First-principles data

chlorine-passivated Si(100)-2×1 surface with a single Cl on every dimer atom, O atom (in C4H12O4Ti; bonded to C and Ti; O-C 1.40 Å, O-Ti 1.81 Å; one of 2 alike) of reacted Ti(OMe)4 (turned into C4H12ClO4Ti (with Cl from the slab, on Si)), adsorbate coverage of 0.85 per nm²
functional: PBEsol ΔSCF on r2SCAN+rVV10 geometries
remark: not checked against measurements; other products may be lower
core-level O 1s binding-energy shift (relative to O bonded to C and Ti in gaseous Ti(OMe)4): -0.44 eV